DFT results

Within DFT-r2SCAN, LaRhGa (Pnma, no. 62) is found to have a N(EF) of 0.51 per eV per atom. Within DFT-r2SCAN, Sr₄PdGa (C2/c, no. 15) is found to have a N(EF) of 0.56 per eV per atom. ScZr2In (P4/mmm) was studied in DFT-r2SCAN, where its N(EF) equals 0.89 per eV per atom. Within r2SCAN+rVV10, BaAsF (C2/m, no. 12) is found to have a N(EF) of 0.11 per eV per atom. Li₃Cu₄CrO₈ (C2/m, no. 12) was studied in r2SCAN+U, where its N(EF) equals 0.21 per eV per atom. HfZrPt₆ (P4/mmm, no. 123) was studied in DFT-r2SCAN, where its N(EF) equals 0.062 per eV per atom. Within r2SCAN+rVV10, PdSnTe4 (P2/m) is found to have a N(EF) of 0.42 per eV per atom. Within DFT-r2SCAN, Y4PtAsSe2 (P2/m) is found to have a N(EF) of 0.60 per eV per atom. Within DFT-r2SCAN, YMgSi (Pnma, no. 62) is found to have a N(EF) of 0.49 per eV per atom. Within DFT-r2SCAN, SrNi₂Cu₄ (I4/mmm, no. 139) is found to have a N(EF) of 0.54 per eV per atom. La₂Pd₆Ge (R-3m, no. 166) was studied in DFT-r2SCAN, where its N(EF) equals 0.40 per eV per atom. Mg₂Cu₉In (R-3m, no. 166) was studied in DFT-r2SCAN, where its N(EF) equals 0.36 per eV per atom.